Simulation summary

crystal & symmetry & system & functional & remark & trajectory's peak potential energy above that of the defect-free crystal [eV] \\
\hline
InP & F-43m, No. 216 & In primary knock-on atom (PKA), 144-atom simulation box at 0 K, individual trajectory at recoil energy 14.3 eV, 4 bonded P neighbours, impulse along [0.34 0.92 -1] at 49° to the direction towards one of them, In atom 4.0 Å forward along the recoil axis and 1.0 Å off it & HSE06 on r2SCAN geometries & not checked against measurements & 11.28 \\
AlF3 & - & recoiling F atom, α-AlF3 structure, bonded to 2 Al, 176-atom cell at 0 K, kicked about 3° off the line of one of its bonds, towards that neighbour, 3° from pointing at a bonded neighbour, 124° from the c axis, on a line that passes 0.1 Å from the Al atom 1.8 Å ahead, one trajectory after a recoil of 56.3 eV & PBEsol on r2SCAN geometries & not checked against measurements; the pseudopotentials are a few % off in the closest collision & 35.48 \\